Computed values

Compound; Space group; System; Method; Remark; Result
Sc-Ru-Li-Cu compound Sc4Ru2LiCu; P4/mmm; superlattice with a 1 + 1 repeat; PBEsol; -; bulk modulus 109 GPa
hafnium nickel gold silicide HfNiAuSi2; I-4m2; -; PBEsol; -; highest zone-centre vibration of the computed cell 552.3 cm⁻¹
HfI2Cl; Ama2; -; r2SCAN+D3(BJ); doubtful: the cell's symmetry or starting geometry may have kept it from a lower structure; computed band gap 0.0 eV
Hf-Pt-Ni compound Hf3Pt2Ni; P21/m; -; r2SCAN+rVV10; -; volume 18 Å³/atom